Calculations on H2 adsorbed on a full inhibitor layer of acetic acid (bound by AcOH + OH* → C2H3O2* + H2O; 5.6 per nm²) on Cu native-oxide surrogate, Cu<sub>2</sub>O(100) with 5.6 bridging OH per square nanometer (10 Pa gas pressure, 1.43 nm² cell) with transition-state theory on rev-vdW-DF2//r²SCAN+rVV10 (remark: r2SCAN+rVV10 missed its lab check on layers' densities and losses; the reference surface relaxed to a lower form) yield a log10(θ) at adsorption-desorption equilibrium for the intact molecule, 250 °C, reactions ignored of -8.3.

Calculations on the gas-phase reaction TiCl3(acac) → TiCl3 + acac (acac: acetylacetonato) with a collision-limit estimate on r²SCAN-D4//PBE0-D3(BJ) (remark: not checked against measurements) yield a log10(k∞,max/s⁻¹) at 200 °C of -22.7, a log10(k∞,max/s⁻¹) at 300 °C of -15.2 and a log10(k∞,max/s⁻¹) at 400 °C of -9.9.

Calculations on a Sb-for-B substitution in zinc-blende BP (q = +2) with PBEsol (partly with r²SCAN force constants) + T-matrix (remark: not checked against measurements; from a small supercell, whose images affect the defect strongly) yield a resonance frequency for phonon scattering of 3.5 THz.

With r²SCAN + defect scattering theory, we obtain for a substitutional In dopant in Al (space group Fm-3m) a residual resistivity per atomic percent in the dilute limit of 0.303 μΩ cm per at.%.

With PBEsol on HSE06 geometries, we obtain for a complex of a P-for-Si substitution and a Ge-for-Si substitution in α-quartz SiO<sub>2</sub> (charge 0, spin 1/2, about C1 symmetry, nucleus: Si with 4 O at 1.60 to 1.62 Å, 3.15 Å from the atom with the most spin) (remark: this charge is never the stable one; the isotropic part lacks core polarization) an isotropic part of the ²⁹Si hyperfine tensor of -19.6 MHz and an axial component b of the ²⁹Si hyperfine tensor (A∥ = a + 2b) of -1.28 MHz.

With HSE06 ΔSCF on r²SCAN geometries, we obtain for the O atom (of those within 4 Å) whose 1s level changes most at interstitial H (charge -1) in In<sub>2</sub>O<sub>3</sub> in the amorphous state (remark: not checked against measurements; a learned potential made the glass; without the cell's charged background, about 0.2 eV higher per unit of positive charge; some sites include a lasting rearrangement of the glass; most sites probably have a lower form) an O 1s ⟨ΔE<sub>b</sub>⟩ over 16 sites (zero at the mean O binding energy of the film without defects) of -0.34 eV, a lowest of 16 site-resolved oxygen 1s binding-energy shifts, with the oxygen mean in the defect-free film taken as zero of -0.88 eV, a highest of 16 site-resolved oxygen 1s binding-energy shifts, with the oxygen mean in the defect-free film taken as zero of 0.09 eV, an average O 1s binding energy shift of the 6 O atoms coordinated by 3 In, with respect to the O average in the defect-free film of -0.53 eV and an average O 1s binding energy shift of the 10 O atoms coordinated by 4 In, with respect to the O average in the defect-free film of -0.23 eV.

Calculations on the reaction SiClF* → SiCl* + F* on Si-terminated CoSi2(111) with rev-vdW-DF2 (remark: not checked against measurements) yield a ΔE<sub>rxn</sub> (species adsorbed separately) of 0.21 eV.

With r2SCAN meta-GGA, we obtain for Co on Ga's site in zinc-blende GaAs (space group F-43m) (charge -1, 3 unpaired electrons) a diagonal element of the isotropic on-site force-constant matrix of Co of 9.7 eV/Å².

Calculations on a Si-for-O substitution in YAG (Y<sub>3</sub>Al<sub>5</sub>O<sub>12</sub>) (dopant-favourable growth limit, (Δμ_Si, Δμ_O) = (-0.02, -5.45) eV with respect to the elements) with r²SCAN with HSE06 band edges (remark: an unsure finite-size correction; not checked against measurements) yield an energy of formation for net charge +6 with the electron chemical potential at the VBM of -14.51 eV, an energy of formation for net charge +5 with the electron chemical potential at the VBM of -11.53 eV, an energy of formation for net charge +4 with the electron chemical potential at the VBM of -10.16 eV, an energy of formation for net charge +3 with the electron chemical potential at the VBM of -6.30 eV and a defect formation enthalpy with the Fermi energy at midgap of 2.34 eV.

Calculations on oxygen vacancy near the a-Al<sub>2</sub>O<sub>3</sub>/a-InGaZn<sub>4</sub>O<sub>7</sub> interface (at a depth of 1.0 Å in amorphous InGaZn<sub>4</sub>O<sub>7</sub> from interface 1, with 1 Al, 2 Ga and 1 Zn nearest neighbors) with HSE06 hybrid DFT (remark: one site in one model) yield a net spin polarization N↑ − N↓ in charge state +2 of 0.00 μB and a nearest Ga–Ga spacing across the vacancy for q = +2 of 4.86 Å.

Calculations on an O atom (bonded to 1 In and 3 Zn at 2.01 to 2.11 Å) in non-crystalline In–Ga–Zn oxide with [In]:[Ga]:[Zn] = 1:1:2 (non-defective cell, melt-quench realization 4) with r2SCAN meta-GGA (remark: such values missed their lab check; a learned potential made the glass) yield a ¹⁷O quadrupolar coupling constant C_Q of -3.26 MHz and a quadrupole asymmetry parameter η of 0.42.

Calculations on tetragonal (P42/nmc) Hf0.25Zr0.75O2 with Ge on 6.25% of the cation sites (stress-free, one quasi-random Zr23Hf7Ge2O64 cell) with r²SCAN+rVV10 (remark: not checked against measurements) yield a shortest edge length of the pseudo-cubic unit cell of 5.062 Å, a middle pseudocubic lattice parameter of 5.065 Å and a longest pseudocubic axis of 5.202 Å.

Calculations on an O atom (bonded to 1 In, 1 Ga and 2 Zn; 2.99 Å from the defect) at an O vacancy (charge +2; the missing O was bonded to 2 In and 2 Zn; nearest metals Zn at 1.6 Å, Zn at 1.9 Å, In at 2.5 Å, In at 2.6 Å and Ga at 3.0 Å) in amorphous InGaZnO4 (cooled at 270 K/ps) with LAK on r²SCAN geometries (remark: such values missed their lab check; a learned potential made the glass; includes a lasting rearrangement of the glass) yield a ¹⁷O quadrupolar coupling constant C_Q of -2.89 MHz.

With LAK on r²SCAN geometries, we obtain for an O atom (bonded to 4 Zn; 3.17 Å from the defect) at an O vacancy holding two H (charge +2; as one H on metal and a hydroxyl; the missing O was bonded to 2 Ga and 1 Zn; nearest metals Ga at 1.8 Å, Zn at 1.9 Å, Ga at 2.0 Å, Ga at 3.2 Å and Ga at 3.4 Å) in non-crystalline In–Ga–Zn oxide with [In]:[Ga]:[Zn] = 1:1:4 (remark: such values missed their lab check; a learned potential made the glass) a ¹⁷O quadrupolar coupling constant C_Q of -2.56 MHz.

With r2SCAN meta-GGA, we obtain for an O atom (bonded to 4 Zn; 3.84 Å from the defect) at interstitial H (charge +1; as a hydroxyl; nearest metals Zn at 2.4 Å, Zn at 2.4 Å, Zn at 2.4 Å, Zn at 2.5 Å and Zn at 2.5 Å) in amorphous In-Zn oxide (In:Zn = 1:5) (remark: such values missed their lab check; a learned potential made the glass) a ¹⁷O quadrupolar coupling constant C_Q of 2.73 MHz and a quadrupole asymmetry parameter η of 0.64.

Calculations on a Sb-for-As substitution in As<sub>2</sub>Se<sub>3</sub> (space group C2/m) (Wyckoff position 4i, 3-fold coordinated by Se, average bond length 2.47 Å) with r²SCAN+rVV10 with HSE06 band edges (remark: this method missed its lab check) yield a single stable charge state of the dopant of 0.00 e.